DFT results

CHCHCHCC* → CHCHCH* + C2* on the Si-terminated (10-11) surface of hexagonal MoSi2 was studied in harmonic transition-state theory on RPBE//rev-vdW-DF2, where its log10(k1/s⁻¹), forward step, T = 200 °C equals -10.9, its log10(k1/s⁻¹), forward step, T = 300 °C equals -6.7, its log10(k1/s⁻¹), forward step, T = 400 °C equals -3.7 and its lg(k_rev/s⁻¹) at 300 °C, site-normalised, unit coverages equals -0.5.
an O vacancy with added N near the interface of orthorhombic Hf0.5Zr0.5O2(100) on amorphous SiO2 (0.7 Å into the orthorhombic Hf0.5Zr0.5O2 from interface 1) was studied in r2SCAN (remark: one site in one model; a metastable level in HSE06; includes a wider rearrangement of the stack; the same calculation in HSE06 missed its lab check), where its E(+3/+2) − Ev, orthorhombic Hf0.5Zr0.5O2 equals 1.60 eV, its E(+2/+1) − Ev, orthorhombic Hf0.5Zr0.5O2 equals 1.58 eV and its E(+1/0) − Ev, orthorhombic Hf0.5Zr0.5O2 equals 1.96 eV.
An O atom (bonded to 1 Ga and 3 Zn; 3.01 Å from the defect) at an O vacancy (charge 0; the missing O was bonded to 2 Ga and 1 Zn; nearest metals Ga at 1.6 Å, Ga at 1.6 Å, Zn at 2.9 Å, Zn at 3.4 Å and Zn at 3.4 Å) in amorphous gallium-zinc oxide (1:2 Ga:Zn) was studied in LAK on r²SCAN geometries (remark: such values missed their lab check; a learned potential made the glass; includes a lasting rearrangement of the glass; the sign means little, as η is near 1), where its electric quadrupole coupling constant C_Q of the O-17 nucleus equals 1.34 MHz.
Within HISS + transition-state theory with a kT/h prefactor, a Si dangling bond (backed by three Si, a model of the Pb1 centre) near the interface of SiO2/Si(001) (0.6 Å into the Si from interface 2, total charge 0, reaction: Si-H + HF → Si-F + H2) (remark: one path at one site in one model; the products have a lower arrangement; not checked against measurements) is found to have a log10 of the ZPE-corrected reverse rate constant in s⁻¹ at 125 °C of -14.3 and a log10 of the ZPE-corrected reverse rate constant in s⁻¹ at 400 °C of -3.0.
The reaction Hf-O + NH3 → Hf-NH2 + H-O of one molecule with one Hf-O bond in amorphous-phase HfSiO4 (lowest found in a search over such bonds) was studied in rev-vdW-DF2 on r²SCAN+rVV10 geometries (remark: the same calculation in r2SCAN+rVV10 missed its lab check on reaction energies; a learned potential made the glass; the search is unsure in glasses with a metal; the attacked bond doesn't fully break), where its E(product) − E(empty glass) − E(free molecule) equals -0.84 eV.
Cl-atom loss on electron ionization of gaseous WF2Cl2 (products: WF2Cl⁺ + Cl + 2 e⁻) was studied in r²SCAN-D4//ωB97X-D3(BJ) (remark: not checked against measurements; a ground state's spin is unsure), where its reaction threshold energy from thermochemistry at 0 K equals 12.12 eV.
Within rev-vdW-DF2, scission of surface-bound CNH into surface-bound NH and a carbon adatom on the N/Ti termination of TiN(100) (remark: not checked against measurements) is found to have a reaction energy with each species adsorbed separately of 1.05 eV.
the reaction Al(N(CH3)2)2(iPr-amd)* → Al(N(CH3)2)(iPr-amd)* + N(CH3)2* on Al/Co-terminated CoAl(110) (iPr-amd: N,N'-diisopropylacetamidinate) was studied in rev-vdW-DF2 (remark: this method puts whole depositions too far uphill), where its reaction energy with each species adsorbed separately equals -0.83 eV.
Bis(cyclopentadienyl)ruthenium adsorbed on a full inhibitor layer of acetic acid (bound by AcOH + NH2* → C2H3O2* + NH3; 4.3 per nm²), less one molecule per cell, on a-Si3N4 with 4.3 NH2/nm² and 4.3 NH/nm² (1.16 nm² cell) was studied in HSE06-D3(BJ)//r²SCAN+rVV10 (remark: not checked against measurements; one patch of a glass that a learned potential made; the slab has a lower form), where its non-dissociative adsorption energy (negative if bound) equals -0.86 eV.
Substitutional In on the C site in 4H-CSi (4H polytype, hexagonal (h) C site, charge -1, no free-carrier scattering, 1e20 defects/cm³, 300 K, relaxation-time approximation) was studied in PBEsol (partly with r²SCAN force constants) + T-matrix and Boltzmann transport (remark: the same calculation in r2SCAN missed its lab check on dopants that give free carriers; the defect's scattering is probably a little low; from a small supercell, whose images affect the defect strongly), where its frequency up to which the spectral thermal conductivity integrates to 50% of κ_lat equals 3.2 THz and its phonon MFP Λ at κ_cum/κL = 50% equals 290 nm.
an isolated Br⁰–Y⁰ atom pair (lowest electronic state found, head-on collision, by centre-of-mass energy) was studied in scalar-relativistic PBE0 (remark: not checked against measurements), where its minimum internuclear distance at a collision energy of 1000 eV equals 0.625 Å and its minimum internuclear distance at a collision energy of 3000 eV equals 0.4455 Å.
Within r2SCAN, an O atom (bonded to 3 Ga; 2.65 Å from the defect) (the higher in shift of 2 such) at interstitial H (charge -1; as H on metal; nearest metals Ga at 1.6 Å, Ga at 2.8 Å, Ga at 2.9 Å, Ga at 3.0 Å and Ga at 3.2 Å) in Ga2O3 with an amorphous structure (remark: not checked against measurements; a learned potential made the glass; usually not the lowest form at this charge; without the cell's charged background, about 0.2 eV higher per unit of positive charge; with the core hole its sign may differ) is found to have an initial-state O 1s core-level binding energy shift relative to the O average in the defect-free film of 0.81 eV and a change in the atom's initial-state O 1s binding energy on introducing the defect of -0.05 eV.
Within rev-vdW-DF2 on r²SCAN+rVV10 geometries, single Re atom on freestanding monolayer h-BN with one B vacancy (remark: not checked against measurements; leaving the opening costs more) is found to have a penetration barrier through the sheet from the landing site of 1.11 eV.
the gas-phase reaction WOF → WO + F was studied in CCSD(T)//PBE0-D3(BJ) (remark: spin-orbit coupling is treated only roughly; a ground state's spin is unsure), where its heat of reaction, ΔH, at 298 K equals 557.0 kJ mol⁻¹.
rutile TiO2 ((110) film clamped to the lattice of RuO2, space group Cmm2) was studied in LDA (remark: not checked against measurements), where its strain energy referenced to the fully relaxed, stress-free cell equals 95.4 meV per formula unit, its ½(σ11 + σ22) in the film plane (positive when tensile) equals 4.5 GPa, its in-plane strain imposed via the basal lattice parameter (positive = tensile) equals -2.67 % and its in-plane strain imposed via lattice parameter c (positive = tensile) equals 5.42 %.
A surface W atom (bonded to 10 W, and to Si and I of the adsorbate; 0.1 Å above the adsorbate-free surface's top heavy atom; one of 2 alike) beside reacted SiH2I2 (split into SiH2 (on W) and 2 × I (on W)) on clean W(110) (coverage 0.88 per nm²) was studied in PBEsol ΔSCF on r²SCAN+rVV10 geometries (remark: its lab check passed, but had no case like this; other products may be lower), where its W 4f7/2 core-electron binding energy (CEBE) from EF on a scale anchored to one measured line equals 31.26 eV and its W 4f7/2 binding energy shift relative to the substrate peak equals -0.13 eV.
Within r²SCAN on r²SCAN+rVV10 geometries, the adsorbed product of the step O-H* + SiMe2(NMe2)2 → O-SiMe(NMe2)2* + CH4 on hydroxylated α-cristobalite SiO2(101) (single silanols, 4.9 OH/nm²) (coverage 0.61 per nm²) (remark: the product may have lower forms) is found to have a ΔVL on adsorption with respect to the adsorbate-free substrate of -0.61 eV.
a rearranged configuration of F-bearing a-HfO2 after HF adsorption at 3.3 molecules/nm² (1.20 nm² cell) was studied in r²SCAN+rVV10 (remark: a rebuilt layer, which a real surface needn't reach; one patch of a glass that a learned potential made), where its mean QTAIM (Bader) atomic charge of added H bonded to 1 O equals 0.65 e and its mean length of the H-O bonds formed by added H with O coordination number 1 equals 0.978 Å.
Within r2SCAN, a Ga atom (bonded to 4 O; 3.59 Å from the defect) at interstitial H (charge -1; as H on metal; nearest metals In at 2.0 Å, In at 2.0 Å, Zn at 2.4 Å, Zn at 2.9 Å and In at 3.1 Å) in low-density a-InGaZnO4 model with ρ = 5.53 g·cm⁻³ (remark: not checked against measurements; a learned potential made the glass; usually not the lowest form at this charge; without the cell's charged background, about 0.2 eV higher per unit of positive charge; with the core hole its sign may differ) is found to have an initial-state Ga 1s core-level binding energy shift relative to the Ga average in the defect-free film of -0.51 eV and a change in the atom's initial-state Ga 1s binding energy on introducing the defect of -0.03 eV.
Within PBEsol on rescaled r²SCAN geometries, cleavage through a sheet of As on Si sites in the (100) plane of Si (space group Fd-3m) (1.69 As per nm² or 1 per 4 primitive cells of the plane, neutral cell, cut between atomic planes 1.36 Å apart) (remark: not checked against measurements; may be of another magnetic state) is found to have a segregation energy per As atom from the bulk to the relaxed fracture surface (negative for an embrittler) of -1.23 eV, a relaxed (W_sep − W_sep,pure)/W_sep,pure of -12.4 % and a relaxed work of separation W_sep (both surfaces combined) of 2.34 J m⁻².
Within r²SCAN+rVV10, the reaction Ti-O + H2O → Ti-OH + H-O of one molecule with one Ti-O bond in amorphous-phase TiO2 (mean over 3 typical bonds) (remark: this method missed its lab check on reaction energies; a learned potential made the glass; the search is unsure in glasses with a metal; at some sites the attacked bond doesn't fully break) is found to have an E(product) − E(empty glass) − E(free molecule) of 0.46 eV.
Within r2SCAN, a free-standing (112) slab, 1.09 nm thick, of tetragonal NbP (space group I41md, No. 109) (10 atomic layers, unlike faces with the top one Nb-terminated) (remark: magnetic here, unlike the bulk, perhaps spuriously) is found to have a relaxed interlayer spacing d_1,2 (layers numbered from the top) of 0.017 Å, a relaxed interlayer spacing d_2,3 (layers numbered from the top) of 1.953 Å and a relaxed interlayer spacing d_3,4 (layers numbered from the top) of 0.436 Å.
O-atom loss on electron ionization of gaseous FeOF (products: FeF⁺ + O + 2 e⁻) was studied in ωB97M-V//ωB97X-D3(BJ) (remark: not checked against measurements; unsure, as CCSD(T) disagrees; a ground state's spin is unsure), where its reaction threshold energy from thermochemistry at 0 K equals 12.31 eV.
N at a Σ = 11 (332)[1-10] symmetric tilt GB in body-centred cubic Mo (one solute atom per 0.93 nm²) was studied in PBEsol (remark: only its sign in r2SCAN was checked against measurements), where its Rice-Wang change in work of separation per solute atom, solute at its most stable site on either fracture surface (negative if embrittling) equals -0.08 eV.
a single Ru adatom on bare wurtzite ZnO(10-10) was studied in r²SCAN+rVV10 (remark: this method missed its lab check on metal adatoms; the adatom is metastable, as it's lower once it enters or rearranges the surface; functionals disagree on its spin), where its Ead, free-atom reference (negative for exothermic adsorption) equals -2.349 eV.
the aqueous reaction between the OH⁻ anion and Si(SiH3)2F-H (a cluster analogue of silicon) that breaks the Si–H bond (3 further explicit waters, etchant at 1 mol/L, associative path) was studied in LC-ωPBE-D3(BJ)/SMD//B3LYP-D4 (remark: this method missed its lab check; the change with temperature is unreliable), where its common logarithm of the transition-state theory (TST) rate per bond per second in 1 molar etchant at 80 °C equals 5.1.
Within HSE06 on r²SCAN+rVV10 geometries, HfO2 (Pbcn, No. 60) with Si substituting on 3.12% of the cation sites plus uncompensated vacancies on 1.56% of the O sublattice (stress-free, one quasi-random Hf31SiO63 cell) (remark: not checked against measurements) is found to have an energy relative to the polar orthorhombic Pca2_1 phase of 9.2 meV per formula unit.
A Si atom (in C6H14NSi; bonded to N, and to O and 2 Ir of the surface) of reacted SiH3(NiPr2) (split into C6H14NSi (on Ir and O), 2 × H (on Ir) and OH (with O from the slab, with no bond to the surface)) on Ir(111), with a quarter layer of O in fcc hollows (2×2) (coverage 0.98 per nm²) was studied in r²SCAN on r²SCAN+rVV10 geometries (remark: other products may be lower), where its Bader atomic charge q(Si) in the electronic ground state equals 2.57 e, its atoms-in-molecules (AIM) charge on Si with the core vacancy present and its charge counted equals 1.82 e and its core-hole-induced increase in the adsorbate's Bader electron count (overestimates CT) equals 1.58.
the gas-phase reaction HCl + SiH(NH2)3 → H2 + SiCl(NH2)3 (second reactant: a molecular model of a hydride on nitride; surface modeled: silicon nitride) was studied in r²SCAN-D4//ωB97X-D3(BJ) (remark: not checked against measurements), where its reaction enthalpy ΔHr (298 K) equals -110.7 kJ mol⁻¹.
Within scalar-relativistic r²SCAN, an isolated Pt⁰–Hg⁰ atom pair (lowest electronic state found, classical scattering by the repulsive part of the potential, Hg striking Pt at rest, by laboratory energy) (remark: not checked against measurements) is found to have a nuclear contribution to the stopping cross section at 203 eV of 603 eV Å², a nuclear contribution to the stopping cross section at 608 eV of 1210 eV Å², a nuclear contribution to the stopping cross section at 2028 eV of 2370 eV Å² and a nuclear contribution to the stopping cross section at 6085 eV of 4150 eV Å².
F-atom loss on electron ionization of gaseous SFBr (products: SBr⁺ + F + 2 e⁻) was studied in PBE0-D3(BJ)//ωB97X-D3(BJ) (remark: not checked against measurements), where its reaction threshold energy from thermochemistry at 0 K equals 12.66 eV.
Cl substituting for one Si atom in the top layer of the Ni/Si-terminated NiSi(111) surface (axes b < a < c) was studied in rev-vdW-DF2 (remark: this method missed its lab check on pure metals; metastable, as the impurity lies lower away from the site), where its incorporation energy of Cl in place of Si (Cl supplied by gaseous HCl minus ½ H2, displaced atom going to crystalline Si) equals 0.24 eV and its segregation energy ΔE_seg referenced to a like site 4.9 Å beneath the surface (negative values favour this site) equals -2.67 eV.